DFT results

compound	symmetry	system	method	atomic volume [Å^3/atom]
cubic RhKO2	Fd-3m, No. 227	-	PET-MAD-S 1.6 (machine-learned potential)	12.3
rhombohedral Hg2Mg2S3Se	R3m, No. 160	-3% biaxial strain in the (11-20) plane	HISS	24.0
monoclinic sodium aurate	C2/m, No. 12	-	GGA-PBEsol	13.4
monoclinic In2CuAgS2Te2	C2, No. 5	-	PET-OMAD-S+D3(BJ) (machine-learned potential)	25.5